triclinic CuRe2O8·4H2O [P-1, #2] / r²SCAN+rVV10 / volume: 10.8 Å³/atom
Na3GaCr2S6 [C2/m] / r²SCAN / ΔHf: -1.19 eV/atom
Ti6Ir5Cu [Cmmm] / r²SCAN / principal EFG component Vzz at the Cu site: 3.63 ×10²¹ V/m² / EFG asymmetry (Cu): 0.10 / unsigned quadrupole coupling constant (QCC) of Cu: 19.3 MHz / highest NQR transition frequency for Cu: 9.66 MHz
monoclinic K2 Np1 Se4 Y1 [P2/m, #10] / r²SCAN+rVV10 / me* along b: 0.35 m_0 / electron effective mass me* at 7° from a: 0.57 m_0 / me* at 7° from the ab-plane normal: 0.77 m_0
triclinic Ba5 In5 O12 [P-1, #2] / r²SCAN / stiffness matrix element C24: 15.0 GPa / stiffness matrix element C25: 2.1 GPa / stiffness matrix element C26: 8.5 GPa / stiffness matrix element C34: 3.0 GPa / stiffness matrix element C35: -10.7 GPa / stiffness matrix element C36: -0.1 GPa
triclinic B3 K1 O6 Zn1 [P-1, #2] / r²SCAN / effective mass of electrons at an angle of 19° to [1−10]: 0.49 m_0 / effective mass of electrons at an angle of 11° to [01−1]: 0.65 m_0 / effective mass of electrons at an angle of 10° to [111]: 0.68 m_0
trigonal Cs3 O8 Sc1 V2 [P-3m1, #164] / r²SCAN / shear modulus G: 24.4 GPa / elastic modulus (E): 64.3 GPa / Poisson's ratio (μ): 0.32 / ρ_calc: 4.43 g/cm^3 / K: 54.5 GPa / universal elastic anisotropy index: 2.1
monoclinic As1 P2 Sc6 Te3 [C2/m, #12] / r²SCAN / Sc 3d orbital occupancy per atom: 1.9 / occupied Sc 3d band centre relative to EF: -2.93 eV / As 4s orbital occupancy per atom: 1.6 / occupied As 4s band centre relative to EF: -11.50 eV / As 4p orbital occupancy per atom: 4.1 / occupied As 4p band centre relative to EF: -3.37 eV
La2Pd2Si [Immm] / r²SCAN / CIE L*: 77 / CIELAB a* (+ red, − green): -4 / b*: 6 / CIELAB chroma C*: 7
tetragonal Al1 In1 P2 [P-4m2, #115] / r²SCAN / conduction-band density-of-states effective mass: 0.78 m_0 / conduction band effective density of states Nc at 300 K: 1.7e+19 cm^-3 / energy separation to the next conduction band: 0.00 eV / mh*: 0.47 m_0 / hole density-of-states effective mass: 1.1 m_0 / hole effective density of states (Nv) at 300 K: 2.8e+19 cm^-3
orthorhombic N1 S2 Y3 [Immm, #71] / r²SCAN / Y–N nearest-neighbor distance: 2.44 angstrom / Y–S nearest-neighbor distance: 2.71 angstrom
Na2HgThS4 [P2/m] / r²SCAN / conduction-band effective mass: 0.35 m_0
orthorhombic Ga3 Ge1 La1 [Cmcm, #63] / r²SCAN / average Bader volume of La: 23.6 Å3 / average Bader volume of Ga: 19.2 Å3 / average Bader volume of Ge: 23.7 Å3
monoclinic Bi1 Sc6 Se3 Si2 [C2/m, #12] / r²SCAN / imaginary dielectric function ε2 (interband only) at 3 eV: 10 / imaginary dielectric function ε2 (interband only) at 5 eV: 8.5
orthorhombic Al2 Ce1 Mn1 [Cmcm, #63] / r²SCAN / 5d-projected local density of states at the Fermi level per eV per cerium atom: 0.19 / 4f-projected local density of states at the Fermi level per eV per cerium atom: 0.32 / 3d-projected local density of states at the Fermi level per eV per manganese atom: 0.26 / 3p-projected local density of states at the Fermi level per eV per aluminum atom: 0.093
SrCuAu2 [R-3m] / r²SCAN / Cu–Au nearest-neighbor distance: 2.65 angstrom / Sr–Au nearest-neighbor distance: 3.25 angstrom